rev-vdW-DF2 gives SiH2I2(ads) on Cu(111) (remark: an adsorbate has partly split; some starts fell apart, so it may be short-lived) a nearest-neighbour I_ads–Cu_surf distance of 2.68 Å, a nearest-neighbour Si_ads–Cu_surf distance of 2.39 Å, a longest I–Si bond in the adsorbed species of 3.07 Å and an adsorbate Si–H bond length of 1.50 Å.